DFT results

Task: estimate the RPA+rSE@PBEsol//r2SCAN+rVV10 result for CH4 adsorbed on amorphous SiO2 with 4.1 OH per nm² (coverage 0.69 per nm², intact) (remark: the same calculation in CCSD(T)-corrected RPA+rSE missed its lab check; one small patch, and a learned potential made the glass; the surface is metastable, as it has a lower form).
Answer: adsorption energy (negative if bound) -0.20 eV